Computed values

VSi2 (Fddd), spin-orbit: if heavy
functional: r2SCAN
logarithmic mean energy of the phonons that couple in r2SCAN, with any correction for spin-orbit coupling: 33.7 meV
product of λ and the phonons' mean square energy in r2SCAN, with any correction for spin-orbit coupling: 366 meV²

ZrTi6N7 (R-3), spin-orbit: if heavy
functional: r2SCAN
logarithmic mean energy of the phonons that couple in r2SCAN, with any correction for spin-orbit coupling: 32.9 meV
London penetration depth without defects in r2SCAN, with any correction for spin-orbit coupling: 48 nm
coherence length without defects in r2SCAN, with any correction for spin-orbit coupling: 88 nm
spread of the superconducting gap over the Fermi surface in r2SCAN, with any correction for spin-orbit coupling: 32 %
product of λ and the phonons' mean square energy in r2SCAN, with any correction for spin-orbit coupling: 998 meV²
thermodynamic critical field at 0 K: 60 mT

Nb3Mo2B12 (R-3m), spin-orbit: if heavy
functional: r2SCAN
logarithmic mean energy of the phonons that couple in r2SCAN, with any correction for spin-orbit coupling: 29.0 meV
London penetration depth without defects in r2SCAN, with any correction for spin-orbit coupling: 57 nm
coherence length without defects in r2SCAN, with any correction for spin-orbit coupling: 146 nm
spread of the superconducting gap over the Fermi surface in r2SCAN, with any correction for spin-orbit coupling: 46 %
product of λ and the phonons' mean square energy in r2SCAN, with any correction for spin-orbit coupling: 1062 meV²

Ti2NbGaH (P4/mmm), spin-orbit: if heavy
functional: r2SCAN
logarithmic mean energy of the phonons that couple in r2SCAN, with any correction for spin-orbit coupling: 12.2 meV
London penetration depth without defects in r2SCAN, with any correction for spin-orbit coupling: 80 nm
coherence length without defects in r2SCAN, with any correction for spin-orbit coupling: 12 nm
spread of the superconducting gap over the Fermi surface in r2SCAN, with any correction for spin-orbit coupling: 78 %
product of λ and the phonons' mean square energy in r2SCAN, with any correction for spin-orbit coupling: 431 meV²

ZrN (R-3m), spin-orbit: if heavy
functional: r2SCAN
logarithmic mean energy of the phonons that couple in r2SCAN, with any correction for spin-orbit coupling: 32.5 meV
London penetration depth without defects in r2SCAN, with any correction for spin-orbit coupling: 54 nm
coherence length without defects in r2SCAN, with any correction for spin-orbit coupling: 68 nm
spread of the superconducting gap over the Fermi surface in r2SCAN, with any correction for spin-orbit coupling: 39 %
product of λ and the phonons' mean square energy in r2SCAN, with any correction for spin-orbit coupling: 1049 meV²

Ag3GaAl5 (P3m1), spin-orbit: if heavy
functional: r2SCAN
logarithmic mean energy of the phonons that couple in r2SCAN, with any correction for spin-orbit coupling: 14.7 meV
London penetration depth without defects in r2SCAN, with any correction for spin-orbit coupling: 34 nm
coherence length without defects in r2SCAN, with any correction for spin-orbit coupling: 1059 nm
spread of the superconducting gap over the Fermi surface in r2SCAN, with any correction for spin-orbit coupling: 110 %
product of λ and the phonons' mean square energy in r2SCAN, with any correction for spin-orbit coupling: 213 meV²

Y3CS (C2/m), spin-orbit: if heavy
functional: r2SCAN
logarithmic mean energy of the phonons that couple in r2SCAN, with any correction for spin-orbit coupling: 24.1 meV
product of λ and the phonons' mean square energy in r2SCAN, with any correction for spin-orbit coupling: 241 meV²

Al3Ti4N7 (P3m1), spin-orbit: if heavy
functional: r2SCAN
logarithmic mean energy of the phonons that couple in r2SCAN, with any correction for spin-orbit coupling: 18.8 meV
London penetration depth without defects in r2SCAN, with any correction for spin-orbit coupling: 100 nm
coherence length without defects in r2SCAN, with any correction for spin-orbit coupling: 10 nm
spread of the superconducting gap over the Fermi surface in r2SCAN, with any correction for spin-orbit coupling: 34 %
product of λ and the phonons' mean square energy in r2SCAN, with any correction for spin-orbit coupling: 1111 meV²

NaMgB4 (P6/mmm), spin-orbit: if heavy
functional: r2SCAN
logarithmic mean energy of the phonons that couple in r2SCAN, with any correction for spin-orbit coupling: 57.6 meV
London penetration depth without defects in r2SCAN, with any correction for spin-orbit coupling: 45 nm
coherence length without defects in r2SCAN, with any correction for spin-orbit coupling: 28 nm
spread of the superconducting gap over the Fermi surface in r2SCAN, with any correction for spin-orbit coupling: 167 %
product of λ and the phonons' mean square energy in r2SCAN, with any correction for spin-orbit coupling: 2946 meV²

Nb3Cu (P4/nmm), spin-orbit: if heavy
functional: r2SCAN
logarithmic mean energy of the phonons that couple in r2SCAN, with any correction for spin-orbit coupling: 14.9 meV
London penetration depth without defects in r2SCAN, with any correction for spin-orbit coupling: 47 nm
coherence length without defects in r2SCAN, with any correction for spin-orbit coupling: 72 nm
spread of the superconducting gap over the Fermi surface in r2SCAN, with any correction for spin-orbit coupling: 48 %
product of λ and the phonons' mean square energy in r2SCAN, with any correction for spin-orbit coupling: 247 meV²

RhGa8 (I4/mcm), spin-orbit: if heavy
functional: r2SCAN
logarithmic mean energy of the phonons that couple in r2SCAN, with any correction for spin-orbit coupling: 8.5 meV
London penetration depth without defects in r2SCAN, with any correction for spin-orbit coupling: 59 nm
coherence length without defects in r2SCAN, with any correction for spin-orbit coupling: 92 nm
spread of the superconducting gap over the Fermi surface in r2SCAN, with any correction for spin-orbit coupling: 36 %
product of λ and the phonons' mean square energy in r2SCAN, with any correction for spin-orbit coupling: 143 meV²

beta-MoB, spin-orbit: if heavy
functional: r2SCAN
logarithmic mean energy of the phonons that couple in r2SCAN, with any correction for spin-orbit coupling: 30.2 meV
London penetration depth without defects in r2SCAN, with any correction for spin-orbit coupling: 36 nm
coherence length without defects in r2SCAN, with any correction for spin-orbit coupling: 133 nm
spread of the superconducting gap over the Fermi surface in r2SCAN, with any correction for spin-orbit coupling: 56 %
product of λ and the phonons' mean square energy in r2SCAN, with any correction for spin-orbit coupling: 858 meV²